With RPBE, we obtain for PdPt2Si (Cmcm) an adsorption energy of atomic hydrogen at the GGA-RPBE level of -0.32 eV and an E_ads of OH (RPBE) of -0.42 eV.
With DFT-r2SCAN, we obtain for Ag6SrBa8 (R-3) (remark: the magnetic order is undecided) a magnetic moment per atom of 0.06 μ_B/atom.
With DFT-r2SCAN, we obtain for TaHf5Ge4 (P4/m) a compression modulus of 154 GPa.
Calculations on Ti4CuAg (P4/mmm) with DFT-r2SCAN yield a magnetic moment per atom of 0.00 μ_B/atom.
With r²SCAN+rVV10, we obtain for Bi6TeO12 (R-3) a computed direct band gap of 3.00 eV.
With an optimally tuned hybrid with spin-orbit coupling, we obtain for ReTeSe (P-1) a computed band gap of 1.29 eV.
Calculations on Cr3V2Si3 (Ibam) with DFT-r2SCAN yield an E_form of -0.37 eV atom⁻¹.
With DFT-PBEsol, we obtain for a (001)-oriented CuPtCa surface (Imma) an electron work function of 3.28 eV.
With r²SCAN+rVV10, we obtain for Sr4PI5 (C2/m) a modulus of rigidity (G) of 12 GPa and a tensile modulus of 30 GPa.
With r²SCAN+rVV10, we obtain for PbAg2Te3 (Imm2) a mean atomic volume of 33.9 Å³/atom.
With DFT-r2SCAN, we obtain for Co2FeGe2 (Pmma) (remark: the magnetic order is undecided) a max. atomic moment of 2.75 Bohr magnetons, a saturation magnetic polarisation Js of 0.67 T, a magnitude of the spin polarization at the Fermi level of 46 % and an energy of the lowest non-ferromagnetic order relative to the ferromagnetic state of 3 meV per magnetic atom.
Calculations on double perovskite TaScBa2O6 (Fm-3m) with DFT-r2SCAN yield a compression modulus of 163 GPa.
Calculations on Bi2NiPr (P4/nmm) with DFT-r2SCAN (remark: 4f moments left out) yield a magnetic moment per atom of 0.00 μ_B/atom.
Calculations on La2SbN (P21/m) with DFT-r2SCAN yield a magnetic moment per atom of 0.00 μ_B/atom.
Calculations on a (110)-oriented alpha-zinc metaphosphate surface (C2/c) with DFT-r2SCAN yield a specific surface energy of 0.55 J m⁻².
With r²SCAN+U, we obtain for the (11-20) surface of K2BaMnV2O8 (P-3m1) an E_ads(H) on an anion of 0.21 eV.
With DFT-HSE06, we obtain for Ru3SnBa4O12 (R-3m) a computed direct band gap of 1.58 eV.
Calculations on AlGa7As8 (F-43m) with derived from HSE06, and from the study of doping limits (r²SCAN, against HSE06's band edges) yield an energy difference between the n-type and p-type doping limits of 2.39 eV.
Calculations on BaAg2F4 (Pnma) with DFT-HSE06 yield a computed direct band gap of 3.19 eV and a computed E_gap with SO coupling of 3.14 eV.
With DFT-r2SCAN, we obtain for a (021)-oriented Zr8N5 surface (C2/m) a specific surface energy of 2.40 J m⁻².
Calculations on Zn4Se3S (R3m) with DFT-HSE06 yield a computed direct band gap of 2.40 eV, a crystal density of 4.93 g/cc and a formation energy with respect to competing phases of 10 meV atom⁻¹.
With DFT-r2SCAN, we obtain for interstitial Be in Ti2Ge3Si (C2221) a binding energy Eb of one inserted Be atom of -1.20 eV, an effective volume of one added beryllium atom of 10.8 Å^3 and a net cell magnetic moment change ΔM for one added Be atom of 0.00 Bohr magnetons.
With QSGW, we obtain for BaBi2O4 (C2/m) a minimum vertical gap Eg,dir in qsGW of 5.21 eV.
With DFT-r2SCAN, we obtain for a (10-11)-oriented Nb2Zr3Ge3 surface (P63/mcm) an electron work function of 3.52 eV.
Calculations on a (310)-oriented Ag2Pd3S surface (P4132) with DFT-r2SCAN yield a specific surface energy of 0.95 J m⁻².
With the study of a defect (r²SCAN, along one configuration coordinate), we obtain for Zn_Ga in Al3GaN4 (Pm) a defect emission linewidth (FWHM) at T = 300 K of 0.42 eV and a defect electron-phonon coupling strength (Huang-Rhys S) of 5.2.
With DFT-r2SCAN, we obtain for β1-trinickel silicide a magnetic moment per atom of 0.00 μ_B/atom.
With DFT-r2SCAN, we obtain for Ta3Sm2O8S2 (Pnnm) a compression modulus of 158 GPa.
With DFT-r2SCAN, we obtain for Zn2GeSiN4 (P21) an electronic dielectric permittivity εel (r2SCAN meta-GGA) of 5.09.
With r²SCAN+rVV10, we obtain for GaSiTe (R-3m) a compression modulus of 35 GPa.
With DFT-HSE06, we obtain for inverse spinel magnesium gallium oxide (Imma) a computed direct band gap of 4.55 eV.
With DFT-HSE06, we obtain for VTa7Li8O24 (P1) a computed band gap of 3.38 eV.